Calculations on the neutral V_Sn defect in a sheet of SnZnTe₂ (36 atoms per supercell) with r2SCAN yield an out-of-plane distance between the outermost atoms of 5.023 angstrom, a mean outward relaxation of the nearest neighbours around the defect of -0.001 angstrom and a greatest distance moved by any host atom of 0.235 angstrom.
Calculations on the neutral V_Zr defect in a sheet of HfZrSSe₃ (48 atoms per supercell) with r2SCAN yield an out-of-plane distance between the outermost atoms of 3.338 angstrom, a mean outward relaxation of the nearest neighbours around the defect of -0.273 angstrom and a greatest distance moved by any host atom of 2.047 angstrom.